MACE-MPA-0 (machine-learned potential) predicts that Co₂NiSi₅Ti [P3m1, #156] has a bulk modulus of 168 GPa.

PBEsol+U+D3(BJ) predicts that NSc₂YZn [P4/mmm, #123] has a bulk modulus of 110 GPa.

In the lab, InTe (Fm-3m) shows a bulk modulus of 69.7 GPa (6-coordinate). PBEsol predicts that NaCl-type indium monotelluride has a bulk modulus of 50 GPa.

rigid-ion Morse (force field) gives BaLi₂O₄Sn [I4̄2m, #121] a bulk modulus of 69 GPa.

PET-OMat-S (machine-learned potential) predicts that YCrRh6 [P4/mmm] has a bulk modulus of 178 GPa.

r2SCAN gives BeNa₂P₂Sn [P3m1, #156] a bulk modulus of 43 GPa.

PET-OMAD-S (machine-learned potential) gives LiNOV [Pmmn, #59] a bulk modulus of 168 GPa.

MACE-MPA-0 (machine-learned potential) gives Y6ScInN8 [P2/m] a bulk modulus of 156 GPa.

PET-OMat-S (machine-learned potential) gives AgAu₂Co₂Zn₂ [C2/m, #12] a bulk modulus of 118 GPa.

MACE-MPA-0 (machine-learned potential) predicts that Cu₂GaNi₃ [Cmmm, #65] has a bulk modulus of 160 GPa.

PET-OMat-S (machine-learned potential) predicts that Ni₃Ru₂ [Immm, #71] has a bulk modulus of 229 GPa.

PBEsol gives Co₃GeY₃ [Cmcm, #63] a bulk modulus of 103 GPa.

vdW-DF2 predicts that Po [R-3m] (remark: doubtful) has a bulk modulus of 34 GPa.

r2SCAN gives CW₂Zn [R3̄m, #166] a bulk modulus of 227 GPa.

PET-OMat-S (machine-learned potential) gives AlMnNi₅ [P4/mmm, #123] (remark: not the ground state) a bulk modulus of 139 GPa.

MACE-MPA-0 (machine-learned potential) gives AgGeZr [P4/nmm, #129] a bulk modulus of 123 GPa.